Computed values

[r²SCAN on HSE06 geometries] HfZrO4 (Pc, no. 7), Si–H defect pair (Si_Hf–H_i), polar orthorhombic phase, Hf and Zr in alternate (001) planes, charge 0, spin 1/2, about C1 symmetry, nucleus: H with 1 O at 1.00 Å, part of the defect, 1.89 Å from the atom with the most spin (remark: this charge is never the stable one): isotropic ¹H hyperfine coupling a = 5.09 MHz, axial ¹H hyperfine coupling b (A∥ = a + 2b) = 36.4 MHz, net spin on the atom (in its Voronoi cell) = 0.219 electrons
[PBEsol on HSE06 geometries] hexagonal La2O3, vacancy–H defect pair (v_O–H_i), charge -3, spin 1, on the O site with 4 La at a mean 2.39 Å, about C3v symmetry, nucleus: H with 4 La at 2.28 to 2.38 Å, part of the defect, 2.28 Å from the atom with the most spin (remark: not fully relaxed): isotropic ¹H hyperfine coupling a = -3.03 MHz, axial ¹H hyperfine coupling b (A∥ = a + 2b) = -0.23 MHz, net spin on the atom (in its Voronoi cell) = 0.045 electrons